Calculated properties

## amorphous InGaZnO4, Ga atom (neighbours O at 1.83, 1.90 and 1.91 Å; H at 1.52 Å; nearest metal Zn at 2.85 Å; 1.52 Å from the defect) at an O vacancy holding one H (charge -1; as H on metal; the missing O was bonded to 1 In, 1 Ga and 1 Zn; nearest metals Zn at 1.7 Å, In at 1.9 Å, Ga at 2.3 Å, Ga at 2.6 Å and Ga at 3.1 Å)
r2SCAN ΔSCF results
remark: not checked against measurements; a learned potential made the glass; it may ionize in a larger cell; metals trap two of the electrons, and in HSE06 such forms are almost never as stable as charge +1; without the cell's charged background, about 0.2 eV higher per unit of positive charge
Ga 2p core-level shift (CLS) from the mean Ga binding energy in the pristine film: -0.33 eV

## an extra Ge atom in amorphous SiO2 with one OH group to six Si, Fermi level at mid-gap
r2SCAN+rVV10 on r2SCAN geometries results
remark: not checked against measurements; the glass is a bond-switching model; no lower charge was tried
energetically favoured charge state: 0.00 e

## clean α-Al<sub>2</sub>O<sub>3</sub>(0001), N atom (bonded to 2 C and Ta, and to Al of the surface; N-C 1.49 Å, N-Ta 2.22 Å, N-surface Al 1.99 Å) of intact adsorbed Ta(NMe2)5, at a coverage of 0.73/nm²
r2SCAN ΔSCF on r2SCAN+rVV10 geometries results
remark: its lab check passed, but had no case like this; partly dissociated, with a bond stretched by over 18%; at best metastable, as a reacted form is lower
N 1s core-level binding energy (CLBE, from the surface's pre-adsorption vacuum level, aligned to one measured peak): 404.27 eV

## gas-phase protolysis Hf(N(CH3)2)3Cp + HCOOH → Hf(N(CH3)2)3(HCOO) + CpH
transition-state theory with Eckart tunneling on r2SCAN-D4//ωB97X-D3(BJ) results
remark: the same calculation in ωB97M-V missed its lab check on rates; part of the path wasn't followed, so the barrier may be higher
log10 k at 100 °C (high-pressure limit, k in cm³ molecule⁻¹ s⁻¹): -18.4
log10 k at 200 °C (high-pressure limit, k in cm³ molecule⁻¹ s⁻¹): -17.8
log10 k at 300 °C (high-pressure limit, k in cm³ molecule⁻¹ s⁻¹): -17.4
log10 k at 400 °C (high-pressure limit, k in cm³ molecule⁻¹ s⁻¹): -17.0

## subsurface fluorine occupying an interstitial position in Al-terminated Al<sub>3</sub>Ti(110), 5.7 F/nm² adlayer (4 per cell), weakest-bound atom placed in its most stable position 2.15 to 5 Å beneath the surface, all others adsorbed
RPBE on rescaled rev-vdW-DF2 geometries results
remark: the same calculation in rev-vdW-DF2 missed its lab check on pure metals
energy relative to adsorbed F: 2.50 eV

## reaction Ru(dmpd)2* → Ru(dmpd)* + dmpd* on Ru(10-11), dmpd: 2,4-dimethylpentadienyl
r2SCAN+rVV10//rev-vdW-DF2 results
remark: this method puts whole depositions too far uphill
reaction energy with each species adsorbed separately: -4.23 eV

## gaseous SnF(NH2), name: amidofluorotin
G0W0@ωB97X-D3(BJ)//ωB97X-D3(BJ) results
E<sub>B</sub> of occupied level 1 (numbered from the HOMO, degenerate levels grouped): 10.0 eV

## GaN:As (wurtzite, 4.17% of anion sites substituted), monodomain state, Ga<sub>48</sub>N<sub>46</sub>As<sub>2</sub> cell at its equilibrium lattice parameters
r2SCAN+rVV10 results
remark: not checked against measurements
piezoelectric tensor element e33: 0.79 C/m²
piezoelectric tensor element e31: -0.39 C/m²
piezoelectric tensor element e15: -0.28 C/m²
e31,f piezoelectric coefficient of a substrate-clamped film: -0.58 C/m²

## H abstraction step Rh(N,N′-dimethylacetamidinate)(CO)<sub>2</sub>* → Rh(CH<sub>3</sub>NC(CH<sub>3</sub>)NCH<sub>2</sub>)(CO)<sub>2</sub>* + H* on rhodium(111) at an B precoverage of 23.5 nm⁻², 1.57 nm² cell, Me-amd: N,N'-dimethylacetamidinate
rev-vdW-DF2 results
remark: this method missed its lab check on clean surfaces' barriers; the layer has a lower arrangement that the search missed; the surface itself rearranges; the search may have missed a lower arrangement of the layer; it binds differently on the clean surface; the clean surface's cell may differ in width
change in transition-state energy from the clean surface, with both energies relative to the gas: 0.40 eV

## an O vacancy near the interface of Al2O3 on Ge(001), 2.5 Å into the amorphous Al2O3 from interface 1, the upper (001) face of Ge against Al2O3, total charge +1, reaction: H in the O vacancy → the vacancy + H on a nearby anion
HISS results
remark: one path at one site in one model; an end point may not be fully relaxed; more than one step, with one saddle converged; the path dips below its start; not checked against measurements
activation barrier in the forward direction: 2.33 eV

## Cl at the Σ5 (310)[001] symmetric tilt grain boundary in bcc W, substituting for W, 3.15 solute atoms per nm²
r²SCAN results
remark: the solute changed the boundary's structure
closest Cl-W approach: 2.35 angstrom
Bader charge of the Cl solute: -0.80 e
additional expansion perpendicular to the boundary plane vs. the clean boundary: 0.06 angstrom

## layered hexagonal BeO alloyed with Zn (41.7% of the cation sublattice), flat layers imposed, unstressed, disorder represented by a single Be<sub>28</sub>Zn<sub>20</sub>O<sub>48</sub> quasirandom cell
PBEsol results
remark: not checked against measurements
energy referenced to the wurtzite polymorph: 248.4 meV per formula unit

## Re (space group P6<sub>3</sub>/mmc), germanium diffusing by the vacancy mechanism, replacing rhenium, with a rhenium-site vacancy as its partner
optB86b-vdW on r2SCAN geometries results
remark: the same calculation in r2SCAN missed its lab check on differences between solutes
Q with thermal equilibrium vacancies: 4.67 eV
Q at fixed vacancy concentration: 1.33 eV

## bare AlN(10-10), band of the C-H stretch of CH3 bonded to N (the 6th highest in wavenumber of 6 such; one mode per cell) at the reacting site after the step Hf(NMe2)4 → Hf(NMe2)3* + NMe2*, 0.9 nm² cell
HSE06-D3(BJ) results
remark: not checked against measurements; this method's intensities are noisy here, and weak ones by twofold or more; the product may have lower forms
infrared intensity I<sub>⊥</sub> (per cell, field perpendicular to the surface plane): 34 km/mol

## amorphous form of In<sub>2</sub>O<sub>3</sub>, 11 O atoms (those within 4 Å of the defect) at an O vacancy (charge +2; the missing O was bonded to 4 In; nearest metals In at 2.1 Å, In at 2.3 Å, In at 2.6 Å, In at 2.7 Å and In at 3.3 Å)
r²SCAN results
remark: not checked against measurements; a learned potential made the glass; without the cell's charged background, about 0.2 eV higher per unit of positive charge
average initial-state O 1s core-level binding energy shift relative to the same atoms in the defect-free structure: 0.25 eV

## H-terminated Si(100)-(2×1) (one H per dimer atom), band of the bend of SiH bonded to three Si (2 modes per cell) at the reacting site before the step Si-H* + Hf(NEtMe)4 → Si-NEtMe* + HfH(NEtMe)3, in-plane cell area of 1.2 nm²
PBEsol results
remark: not checked against measurements
infrared intensity I<sub>⊥</sub> (per cell, field perpendicular to the surface plane): 0.1 km/mol

## α-cristobalite SiO<sub>2</sub>(101) with a surface NH<sub>2</sub> density of 4.9 nm⁻², band of the symmetric N-H stretch of weakly hydrogen-bonded NH2 bonded to Hf and Si (one mode per cell) at the reacting site after the step N-H* + HfCl4 → N-HfCl3* + HCl, in-plane cell area of 1.6 nm²
HSE06-D3(BJ) results
remark: such values missed their lab check in r2SCAN+rVV10; one of several forms of this termination; the product may have lower forms
harmonic vibrational frequency: 3427 1/cm

## IrO<sub>2</sub> (space group P4<sub>2</sub>/mnm), interstitial phosphorus (P<sub>i</sub>), stablest site, P surrounded by 3 O atoms, host Ir shifted off lattice sites
r²SCAN results
P vibrational energy ħω (lowest of three modes, frozen host lattice): 75 meV
P LVM energy (middle of 3 modes, fixed host): 81 meV
highest P vibrational frequency ħω in the rigid-lattice approximation: 82 meV

## β-Si<sub>3</sub>N<sub>4</sub> (0001) surface without adsorbates, C atom (in C4F5; bonded to 2 F and 2 C) of reacted octafluorocyclobutane (split into C4F5 (on N and Si) and 3 × F (on Si)), at a coverage of 0.67/nm²
r2SCAN ΔSCF on r2SCAN+rVV10 geometries results
remark: not checked against measurements; the surface is metastable, as it has a lower form; other products may be lower
initial-state part of the C 1s shift (relative to C bonded to 2 F and 2 C in gaseous C4F8): 0.54 eV

## hexagonal La<sub>2</sub>O<sub>3</sub> (space group P-3m1), substitutional cobalt on the lanthanum site (Co<sub>La</sub>), charge -2, spin 1, about C1 symmetry, nucleus: O with 1 Co at 2.29 Å and 5 La at 2.54 to 2.84 Å, 2.29 Å from the atom with the most spin
PBEsol on HSE06 geometries results
isotropic ¹⁷O HFCC: -13.6 MHz
anisotropic part b of the ¹⁷O hyperfine interaction (A∥ = a<sub>iso</sub> + 2b): -5.19 MHz
¹⁷O quadrupole coupling constant: -1.47 MHz
Voronoi spin population of the atom: 0.058 electrons

## the aqueous cleavage of the Si-O bond of Si(OH)3-OH by HF, 4 further explicit waters, etchant at 1 mol/L, associative path
ωB97M-V/SMD//B3LYP-D4 results
remark: this method missed its lab check
gas-phase ΔE<sub>el</sub> part of the activation Gibbs energy at 25 °C: -21.6 kJ/mol
continuum solvation term of the activation Gibbs energy ΔG‡ at 25 °C: 9.5 kJ/mol
ZPE contribution to ΔG‡ at 25 °C: 15.3 kJ/mol
thermal enthalpy part of the Gibbs energy barrier at 25 °C: -4.4 kJ/mol
entropic barrier −TΔS‡ at 25 °C: 61.6 kJ/mol

## interphase-boundary diffusion of Cl along coincidence-matched Cu(111)/β-Si<sub>3</sub>N<sub>4</sub>(0001), periodic interface cell with 9:1 surface cells, 0° between the lattices, Si<sub>3</sub>N<sub>4</sub> strain -0.3% × -0.3%
RPBE results
remark: the same calculation in r2SCAN missed its lab check; an idealized interface; may depend on the cell's width
activation energy in the easiest direction minus the bulk value: 0.24 eV
ΔQ + E<sub>seg</sub> for the direction of lowest activation energy, with ΔQ = Q<sub>gb</sub> − Q<sub>bulk</sub>: -1.54 eV

## freestanding (011)-oriented monoclinic Hf<sub>0.5</sub>Zr<sub>0.5</sub>O<sub>2</sub> (P21/c) thin film with a thickness of 8 cation layers, Hf and Zr occupying alternate planes, O adatoms in a peroxide configuration, 1 per side per 38 Å² surface cell
HSE06 on r2SCAN+rVV10 geometries results
remark: this method missed its lab check; the k-mesh can miss a band edge
ionization energy from the bulk VBM at the surface with the higher vacuum level: 8.36 eV
ionisation potential from the bulk valence band maximum at the lower-vacuum-level face: 8.19 eV

## [VO(C<sub>6</sub>H<sub>5</sub>O<sub>2</sub>)(OH)(H<sub>2</sub>O)<sub>2</sub>]⁺(aq) + C<sub>6</sub>H<sub>6</sub>O<sub>2</sub>(aq) ⇌ [VO(C<sub>6</sub>H<sub>5</sub>O<sub>2</sub>)<sub>2</sub>(H<sub>2</sub>O)<sub>2</sub>]⁺(aq) + H<sub>2</sub>O, ligand, in any protonation state: catecholate
r2SCAN-D4/SMD//B3LYP-D4 with no outer waters results
remark: not checked against measurements, and ωB97M-V/SMD's mean absolute error on binding constants is 9.3 log units
log K at 25 °C: 1.2